DFT results

1. hydroxylated monoclinic ZrO2(-111), with 4.5 bridging OH per nm², reaction C4H12NOSi* + H* → C4H13NOSi at a full inhibitor layer of bis(dimethylamino)dimethylsilane (bound by SiMe2(NMe2)2 + H* → SiC4H12N* + C2H7N; 2.3 per nm²), 1.33 nm² cell: transition-state theory on rev-vdW-DF2//r2SCAN+rVV10 (remark: r2SCAN+rVV10 missed its lab check on layers' densities and losses) Arrhenius activation energy for the forward reaction (250 °C) 0.57 eV, decadic logarithm of the rate constant for the forward step in s⁻¹ at 250 °C 7.3, log10 of the back-reaction rate constant in s⁻¹ at 250 °C 13.0, Ea,des of the gaseous product at 250 °C (Arrhenius) 1.42 eV, log10 of the desorption rate constant of the gaseous product in s⁻¹ at 250 °C 6.6
2. undercoordinated Si atom with three Si neighbours near the interface of an Al-doped HfO2/SiO2 stack on Si(001), depth 0.7 Å in the Si, upper (001) face against SiO2, interface 1: HSE (remark: one site in one model; this method failed its lab check) vertical transition level relative to the Si valence band maximum, q = 0 → -1 1.14 eV, Franck-Condon relaxation energy in charge state -1 after the vertical transition from 0 0.28 eV, vertical transition level relative to the Si valence band maximum, q = -1 → 0 0.45 eV, Franck-Condon relaxation energy in charge state 0 after the vertical transition from -1 0.41 eV, configuration coordinate displacement ΔQ for the 0/-1 transition 2.7 amu^½ Å
3. Si(111), with one H on each top Si atom, then modified (added HF: 1.7 per nm²), recoil ejection of SiHF2 from the surface, kick along the outward normal to the group SiHF2 as a whole, which has 1 Si-Si bond to the surface and whose Si lies 0.65 Å below the highest atom, 1.15 nm² cell at 0 K: r2SCAN molecular dynamics (remark: not checked against measurements) estimated outward translational kinetic energy of emitted SiHF2 far from the surface, given a recoil of 4.473 eV 0.16 eV
4. the reaction CH3OH* → CH2OH* + H* on Rh(111) precovered with 3.0 CH2CHCH2 per nm², 1.01 nm² cell: rev-vdW-DF2 (remark: this method missed its lab check on clean surfaces' barriers) transition-state energy relative to the adsorbed reactant 0.70 eV, reverse barrier referenced to the products adsorbed separately 0.77 eV
5. gas-phase ion-pair formation e⁻ + IrMeCl2 → IrCl2⁻ + CH3⁺ + e⁻: B2GP-PLYP-D3(BJ)//ωB97X-D3(BJ) (remark: not checked against measurements) thermochemical reaction threshold ΔE(0 K) 9.10 eV
6. MgO/CaO superlattice (rock salt, (001) orientation), period: 1 + 1 cation planes, stress: zero, space group: P4/mmm: DD-PBE0 on r2SCAN+rVV10 geometries (remark: not checked against measurements) theoretical electronic band gap 5.93 eV
7. B-doped wurtzite AlN with B on 20.8% of cation sites, 0 GPa, Al38B10N48 quasirandom supercell, single configuration: DFT-LDA (remark: the same calculation in r2SCAN+rVV10 missed its lab check) ε∞,⊥ 4.62, high-frequency dielectric constant parallel to the c axis 4.82
8. amorphous Ta2O5 with 4.7 OH per 100 Å² of surface, H2O adsorbed on a full inhibitor layer of acetylacetone (enol) (bound by Hacac + OH* → C5H7O2* + H2O; 3.1 per nm²), A = 1.27 nm², P = 10 Pa: transition-state theory on HSE06-D3(BJ)//r2SCAN+rVV10 (remark: r2SCAN+rVV10 missed its lab check on layers' densities and losses; one patch of a glass that a learned potential made; the slab has a lower form) log₁₀ of the equilibrium fractional surface coverage of the undissociated molecule at 250 °C, reactions excluded -6.8
9. hydrolysis of the B–F bond in [BF3–F]⁻ by H2O in aqueous solution, direct mechanism in pure water, no adduct, 3 extra explicit H2O: LC-ωPBE-D3(BJ)/SMD//B3LYP-D4 (remark: this method missed its lab check; the change with temperature is unreliable) decadic logarithm of the Eyring–Polanyi rate per bond in s⁻¹ at 80 °C in neat water -9.0, decadic logarithm of the Eyring–Polanyi rate per bond in s⁻¹ at 160 °C in neat water -5.7
10. bulk SnO2 (P42/mnm) in which H substitutes for 3.12 mol% of the O (dopant density 1.7×10²¹ cm⁻³), without spin-orbit coupling, periodic arrangement of neutral dopant atoms, undoped bulk r2SCAN cell dimensions: r²SCAN (remark: not checked against measurements) penetration of the Fermi level into the rigid conduction band of the undoped host filled with as many electrons 1.580 eV, DOS(EF) of the pristine host under equivalent rigid-band electron doping 2.3e+21 per eV per cm³
11. gas-phase reaction Mn(iPr-amd)2 + NH3 → Mn(NH2)(iPr-amd) + HiPr-amd, iPr-amd: N,N'-diisopropylacetamidinato: r2SCAN-D4//PBE0-D3(BJ) (remark: not checked against measurements; the saddle lies below the separated products; the reactants first form a complex; the barrier from the reactants' complex may be much higher) enthalpy of activation at 298 K (one step, relative to separated reactants) -21.7 kJ/mol
12. pseudomorphic aluminum on niobium (110), 1 ML coverage: r2SCAN+rVV10 electronic work function (EWF) 4.34 eV, closest film–substrate contact to Nb, first film layer 2.79 Å, q_Bader per atom (first layer) -0.08 e, unsigned Hirshfeld spin moment per atom in the outermost layer 0.00 μB
13. wurtzite-type GaN with zinc substituted on 8.33% and hafnium on 8.33% of the cation sites, stress-free, one Ga40Zn4Hf4N48 SQS, homogeneous ferroelectric reversal along the path through the layered-hexagonal nonpolar reference: GGA-PBEsol (remark: the same calculation in r2SCAN+rVV10 missed its lab check; real films switch at far lower fields) intrinsic coercive field from max. dE/dP along the path, forward switching 29.8 MV/cm, ideal coercive field from the steepest point of the switching energy profile, backward 28.9 MV/cm
14. B + Cd system (two neutral atoms in free space), lowest of the calculated electronic states: scalar-relativistic r2SCAN HOMO energy at 0.4 Å -4.75 eV, HOMO energy at 0.45 Å -4.84 eV, HOMO energy at 0.5 Å -4.07 eV, HOMO energy at 0.6 Å -4.84 eV, HOMO energy at 0.7 Å -4.71 eV, HOMO energy at 0.8 Å -4.80 eV
15. Mo(NH)Cl4* → MoCl4* + NH* on the Mo/N-terminated β-Mo2N(001) surface: harmonic transition-state theory on optB88-vdW//rev-vdW-DF2 (remark: the same calculation in rev-vdW-DF2 missed its lab check on barriers) decadic logarithm of the forward rate coefficient in s⁻¹ at 200 °C 2.4, decadic logarithm of the forward rate coefficient in s⁻¹ at 300 °C 4.3, decadic logarithm of the forward rate coefficient in s⁻¹ at 400 °C 5.7, log10 of the site-normalized backward rate constant in s⁻¹ at unit coverages, 300 °C -2.0
16. AlB2 in P6/mmm, No. 191: HSE (remark: not checked against measurements) spin-summed Fermi surface area 33.2 Å⁻², mean Fermi velocity vF 17.0 ×10⁵ m/s, g(EF), electronic density of states per atom at the Fermi level 0.109 states/(eV atom)
17. H-terminated Si0.5Ge0.5(100)-(2×1) (one H per dimer atom), O atom (in C2H5O2; bonded to H and C) of reacted acetic acid (turned into C2H5O2 (with H from the slab, on Si)), at a coverage of 0.82/nm²: HSE06 ΔSCF on r2SCAN+rVV10 geometries (remark: one random arrangement of the alloy; other products may be lower) O 1s core-electron binding energy (CEBE) from the adsorbate-free substrate's vacuum level on a scale anchored to one measured line 537.62 eV
18. Cl on Se's site beside Cl on Se's site in the same plane in free-standing monolayer 2H-WSe2: r2SCAN+rVV10 (remark: not checked against measurements) uncharged-defect formation energy (μ from Cl2 gas and solid Se) 1.80 eV
19. hydroxylated anatase TiO2(001) surface (4.7 terminal OH/nm²), C atom (in C9H21O3Ti; bonded to 3 H and C; one of 6 alike) of the adsorbed product of the step O-H* + Ti(OiPr)4 → O-Ti(OiPr)3* + iPrOH, at a coverage of 0.78/nm²: r2SCAN+rVV10 (remark: the real surface's full reconstruction is left out; the product may have lower forms) carbon–hydrogen bond length 1.09 Å, r(C-C) 1.52 Å, height h above the top non-H atom of the adsorbate-free slab 2.6 Å
20. hydroxylated m-HfO2(-111) with terminal and bridging OH coverages of 2.3 and 2.3 nm⁻², C atom (in C12H27HfO3; bonded to O and 3 C; one of 3 alike) of the adsorbed product of the step O-H* + Hf(OtBu)4 → O-Hf(OtBu)3* + tBuOH, at a coverage of 0.76/nm²: r2SCAN+rVV10 (remark: the product may have lower forms) carbon–oxygen bond length 1.46 Å, shortest C–C bond length 1.52 Å, longest C–C bond 1.53 Å, height h above the top non-H atom of the adsorbate-free slab 1.8 Å
21. Cl interstitial defect in a low-density amorphous InGaZnO4 network (5.24 g cm⁻³), at a site where it rests at charge -1 as a chloride ion, with Cl bonded to In at 2.43 Å, Fermi level at the conduction band minimum, against ½Cl2: r²SCAN (remark: a learned potential made the glass; not checked against measurements; one site in one model) defect formation energy E^f[X^q] for q = -1 -1.01 eV
22. gaseous [ZnF2]2, name: zinc difluoride dimer: r2SCAN-D4//ωB97X-D3(BJ) (remark: this method's mean absolute error is over its lab check's limit) vertical ionization potential 11.74 eV
23. V_O defect in the interface region of a-HfO2 on a-In3GaZn2O8, d = 2.5 Å from interface 1 into a-In3GaZn2O8, first shell 3 In / 1 Zn: HSE (remark: one site in one model) net magnetic moment (spin only) in charge state 0 0.00 μB, shortest interatomic distance across the vacant site, Zn-In, for charge state q = 0 2.63 Å
24. pristine RuAl (110) facet, Cl atom (in Cl3Hf; bonded to Hf, and to Ru of the surface) of reacted HfCl4 (split into Cl3Hf (on Al and Ru) and Cl (on Al and Ru)), at a coverage of 1.00/nm²: RPBE ΔSCF on r2SCAN+rVV10 geometries (remark: its lab check passed, but had no case like this; other products may be lower) Fermi-referenced Cl 2p3/2 XPS binding energy calibrated to a single measured peak 198.95 eV
25. zincblende InAs, interstitial tungsten atom (W_{i}), under the most favourable growth conditions for the dopant, Δμ_W = 0 eV relative to the elemental phase: r2SCAN+rVV10 with HSE06 band edges (remark: a lower state may be missing; not checked against measurements) formation energy in the +3 charge state with the Fermi level at the valence band maximum 3.85 eV, formation energy in the +2 charge state with the Fermi level at the valence band maximum 4.23 eV, defect formation energy E^f for a mid-gap Fermi level 4.49 eV
26. 5-coordinate surface site on α-AlF3(01-12), reaction Al(THF)* + 3 F* → Al vacancy + AlF3(THF)(g) at a top Al atom (originally bonded to 5 F), 1.92 nm² supercell: ωB97M-V//r2SCAN+rVV10 (remark: not checked against measurements) etch product desorption energy 5.80 eV
27. Co + Hg system (two neutral atoms in free space), state: lowest found, ratio: interaction energy / unscreened nuclear repulsion energy: scalar-relativistic r2SCAN (remark: not checked against measurements) ratio of the interatomic potential to the unscreened nuclear Coulomb repulsion at 0.8 Å 0.0117, ratio of the interatomic potential to the unscreened nuclear Coulomb repulsion at 0.9 Å 0.00800
28. short-circuited thin-film capacitor of (001)-oriented P4mm PbTiO3 contacted by the SrO planes of two SrRuO3(001) electrodes, 17-cation-layer film, TiO2 termination, biaxial epitaxial strain of -1%, SrRuO3 (cubic perovskite) strained to the film lattice, abrupt monodomain model: r2SCAN+rVV10 (remark: not checked against measurements; sensitive to spin; carriers spilled into the film in r2SCAN+rVV10, so barriers and fields reflect a pinned band edge, not the interface) electric flux density D at mid-thickness of the film 52.7 μC cm⁻²
29. wurtzite ZnO(0001) with a bridging hydroxyl coverage of 5.6 OH/nm², reaction O-ZnEt* + H2O → O-Zn(OH)* + C2H6 (co-reactant's ligand exchange; following O-H* + ZnEt2 → O-ZnEt* + C2H6; the grafted Zn is bonded to one O and one OH of the surface), 1.08 nm² supercell: transition-state theory on ωB97M-V//r2SCAN+rVV10 (remark: r2SCAN+rVV10 missed its lab check on barriers; the barrier may be largely the molecule's release from another site; the polar slab has an unscreened field) common logarithm of the rate constant in s⁻¹ for the adsorbed reactant to cross the barrier at 400 °C 4.3
30. amorphous Si3N4 with 4.3 NH2 and 4.3 NH per nm², band of the bend of NH bonded to two Si (the 2nd highest in wavenumber of 3 such; 3 modes per cell), 1.2 nm² cell: GGA-PBEsol (remark: not checked against measurements; one small patch, and a learned potential made the glass) per-cell infrared absorption intensity for light polarized normal to the surface 28 km/mol
31. non-crystalline HfO2 on top of a single WSe2 monolayer, O atom (bonded to 2 Hf at 1.93 to 1.96 Å with an angle of 111°; 1.8 Å into the amorphous HfO2 from the interface) in a stack: PBEsol ΔSCF on HSE06+D3(BJ) geometries (remark: atoms' shifts narrowly missed their lab check; one small model of the interface) O 1s binding energy shift relative to the average inside the amorphous HfO2 -0.82 eV, initial-state component of the oxygen 1s chemical shift from the mean peak position inside the amorphous HfO2 -0.82 eV, final-state part of the O 1s CLS (vs. a-HfO2 interior mean) 0.00 eV
32. the aqueous cleavage of the Si-O bond of SiF3-OSi(OSiH3)3 (a cluster model of SiO2) by water, 3 further explicit waters, in pure water, associative path: ωB97M-V/C-PCM//B3LYP-D4 (remark: this method missed its lab check; the change with temperature is unreliable) decadic logarithm of the Eyring–Polanyi rate per bond in s⁻¹ at 80 °C in neat water 4.9, decadic logarithm of the Eyring–Polanyi rate per bond in s⁻¹ at 160 °C in neat water 4.5